Simulation summary

With transition-state theory on HSE06-D3(BJ)//r2SCAN+rVV10, we obtain for H2 adsorbed on hydroxylated monoclinic ZrO2(-111), with 4.5 bridging OH per nm², carrying the product of Mo(CO)6 → Mo(CO)5* + CO (1.33 nm² cell) (remark: not checked against measurements) a 150 °C rate constant for desorption as the intact molecule, as log10(k/s⁻¹) of 12.7 and a 250 °C rate constant for desorption as the intact molecule, as log10(k/s⁻¹) of 13.0.

Calculations on SiHCl3 adsorbed on H/Si(100)-(2×1) at one H per dimer atom (1.18 nm² cell) with transition-state theory on ωB97M-V//r2SCAN+rVV10 (remark: not checked against measurements) yield a 150 °C rate constant for desorption as the intact molecule, as log10(k/s⁻¹) of 12.6.

With transition-state theory on optB88-vdW//r2SCAN+rVV10, we obtain for TaCl5 adsorbed on a full inhibitor layer of aniline (bound by aniline → C6H6N* + ½ H2; 5.4 per nm²), less one molecule per cell, on pristine Cu(111) (1.48 nm² cell) (remark: not checked against measurements; with estimated vibrations) a 250 °C rate constant for desorption as the intact molecule, as log10(k/s⁻¹) of 12.0 and a 400 °C rate constant for desorption as the intact molecule, as log10(k/s⁻¹) of 13.1.

With transition-state theory on optB88-vdW//r2SCAN+rVV10, we obtain for tetrakis(dimethylamido)molybdenum adsorbed on a full inhibitor layer of aniline (bound by aniline + OH* → C6H6N* + H2O; 4.5 per nm²), less one molecule per cell, on amorphous Al<sub>2</sub>O<sub>3</sub> with 7.2×10¹⁴ OH/cm² (1.11 nm² cell) (remark: not checked against measurements; one patch of a glass that a learned potential made; the slab has a lower form; with estimated vibrations) a 150 °C rate constant for desorption as the intact molecule, as log10(k/s⁻¹) of 8.8, a 250 °C rate constant for desorption as the intact molecule, as log10(k/s⁻¹) of 10.7 and a 350 °C rate constant for desorption as the intact molecule, as log10(k/s⁻¹) of 12.0.

Calculations on H2 adsorbed on methylated amorphous SiO2 (a model of SiOCH), with 2.8 Si-CH3 and 1.4 OH per nm², carrying the product of O-H* + Ru(C6H6)(chd) → O-Ru(C6H6)(chd·H)* (1.45 nm² cell) with transition-state theory on rev-vdW-DF2//r2SCAN+rVV10 (remark: not checked against measurements; one patch of a glass that a learned potential made; the slab may have a lower form) yield a 250 °C rate constant for desorption as the intact molecule, as log10(k/s⁻¹) of 13.0, a 350 °C rate constant for desorption as the intact molecule, as log10(k/s⁻¹) of 13.0 and a 450 °C rate constant for desorption as the intact molecule, as log10(k/s⁻¹) of 12.9.

Calculations on HfI4 adsorbed on a full inhibitor layer of acetic acid (bound by AcOH → C2H3O2* + ½ H2; 7.6 per nm²) on bare Ru(0001) (1.57 nm² cell) with transition-state theory on optB88-vdW//r2SCAN+rVV10 (remark: not checked against measurements; with estimated vibrations) yield a 150 °C rate constant for desorption as the intact molecule, as log10(k/s⁻¹) of 11.7 and a 250 °C rate constant for desorption as the intact molecule, as log10(k/s⁻¹) of 12.9.

With transition-state theory on HSE06-D3(BJ)//r2SCAN+rVV10, we obtain for tetraisopropoxohafnium adsorbed on a full inhibitor layer of acetic acid (bound by AcOH + NH2* → C2H3O2* + NH3; 4.3 per nm²) on amorphous Si<sub>3</sub>N<sub>4</sub> surface with 4.3 NH<sub>2</sub> nm⁻² and 4.3 NH nm⁻² (1.16 nm² cell) (remark: not checked against measurements; crowded by its periodic images; one patch of a glass that a learned potential made; the slab has a lower form; with estimated vibrations) a 150 °C rate constant for desorption as the intact molecule, as log10(k/s⁻¹) of 12.7.

Calculations on a full inhibitor layer of pyridine (bound by pyridine → pyridine*) on amorphous HfO2 with 6.7 OH per nm² (1.19 nm² cell, 1.7 molecules per nm²) with transition-state theory on HSE06-D3(BJ)//r2SCAN+rVV10 (remark: r2SCAN+rVV10 missed its lab check on layers' densities and losses; one more molecule would fit; one patch of a glass that a learned potential made; this layer may not form) yield a 150 °C rate constant for desorption as the intact molecule, as log10(k/s⁻¹) of 8.0, a 250 °C rate constant for desorption as the intact molecule, as log10(k/s⁻¹) of 9.8, a 350 °C rate constant for desorption as the intact molecule, as log10(k/s⁻¹) of 10.9 and a 450 °C rate constant for desorption as the intact molecule, as log10(k/s⁻¹) of 11.7.

Calculations on H2 adsorbed on a full inhibitor layer of bis(dimethylamino)dimethylsilane (bound by SiMe2(NMe2)2 + H* → SiC4H12N* + C2H7N; 3.1 per nm²) on amorphous Ta<sub>2</sub>O<sub>5</sub> with 4.7×10¹⁴ OH/cm² (1.27 nm² cell) with transition-state theory on ωB97M-V//r2SCAN+rVV10 (remark: r2SCAN+rVV10 missed its lab check on layers' densities and losses; one patch of a glass that a learned potential made; the slab has a lower form) yield a 150 °C rate constant for desorption as the intact molecule, as log10(k/s⁻¹) of 11.9, a 250 °C rate constant for desorption as the intact molecule, as log10(k/s⁻¹) of 11.8, a 350 °C rate constant for desorption as the intact molecule, as log10(k/s⁻¹) of 11.7 and a 450 °C rate constant for desorption as the intact molecule, as log10(k/s⁻¹) of 11.6.

Calculations on H2 adsorbed on amorphous TiO<sub>2</sub> (4.1 OH per nm²) that has undergone O-H* + MoO<sub>2</sub>Cl<sub>2</sub> → O-MoO<sub>2</sub>Cl* + HCl (1.46 nm² cell) with transition-state theory on ωB97M-V//r2SCAN+rVV10 (remark: not checked against measurements; one patch of a glass that a learned potential made; the precursor's own reaction is doubtful) yield a 150 °C rate constant for desorption as the intact molecule, as log10(k/s⁻¹) of 12.4, a 250 °C rate constant for desorption as the intact molecule, as log10(k/s⁻¹) of 12.3, a 350 °C rate constant for desorption as the intact molecule, as log10(k/s⁻¹) of 12.2 and a 450 °C rate constant for desorption as the intact molecule, as log10(k/s⁻¹) of 12.2.

With transition-state theory on optB88-vdW//r2SCAN+rVV10, we obtain for (benzene)(1,3-cyclohexadiene)ruthenium adsorbed on a full inhibitor layer of butanethiol (bound by BuSH → C4H9S* + ½ H2; 5.6 per nm²) on bare TiN(100) (1.78 nm² cell) (remark: not checked against measurements; its electronic state is in doubt; the reference layer relaxed to a lower form; with estimated vibrations) a 150 °C rate constant for desorption as the intact molecule, as log10(k/s⁻¹) of 12.0.

With transition-state theory on rev-vdW-DF2//r2SCAN+rVV10, we obtain for bis(ethylbenzene)molybdenum adsorbed on a full inhibitor layer of pyridine (bound by pyridine → C5H4N* + ½ H2; 4.7 per nm²) on pristine W(110) (1.48 nm² cell) (remark: not checked against measurements; a structure isn't fully relaxed; with estimated vibrations) a 150 °C rate constant for desorption as the intact molecule, as log10(k/s⁻¹) of 12.0.

With transition-state theory on optB88-vdW//r2SCAN+rVV10, we obtain for HfCl4 adsorbed on a full inhibitor layer of ethanol (bound by EtOH → C2H5O* + ½ H2; 5.4 per nm²) on pristine Co(0001) (1.47 nm² cell) (remark: not checked against measurements; it binds more strongly between the inhibitors; rates may be too high at low temperature; with estimated vibrations) a 150 °C rate constant for desorption as the intact molecule, as log10(k/s⁻¹) of 12.0 and a 250 °C rate constant for desorption as the intact molecule, as log10(k/s⁻¹) of 12.9.

Calculations on tricarbonyl(trimethylenemethane)ruthenium adsorbed on a full inhibitor layer of trimethoxy(propyl)silane (bound by Si(nPr)(OMe)3 + H* → SiC5H13O2* + CH4O; 2.0 per nm²) on amorphous WO3 with 4.1 OH per nm² (a model of tungsten's native oxide) (1.46 nm² cell) with transition-state theory on HSE06-D3(BJ)//r2SCAN+rVV10 (remark: not checked against measurements; one patch of a glass that a learned potential made; with estimated vibrations) yield a 150 °C rate constant for desorption as the intact molecule, as log10(k/s⁻¹) of 11.9.

With transition-state theory on rev-vdW-DF2//r2SCAN+rVV10, we obtain for tricarbonyl(cycloheptatriene)molybdenum adsorbed on a full inhibitor layer of butanethiol (bound by BuSH → C4H9S* + ½ H2; 5.9 per nm²), less one molecule per cell, on pristine Mo(110) (1.54 nm² cell) (remark: not checked against measurements; with estimated vibrations) a 150 °C rate constant for desorption as the intact molecule, as log10(k/s⁻¹) of 11.9.

With transition-state theory on rev-vdW-DF2//r2SCAN+rVV10, we obtain for tetrakis(dimethylamido)hafnium adsorbed on a full inhibitor layer of aniline (bound by aniline → aniline*; 1.8 per nm²) on bare Pt(111) (1.67 nm² cell) (remark: not checked against measurements; with estimated vibrations) a 150 °C rate constant for desorption as the intact molecule, as log10(k/s⁻¹) of 10.8.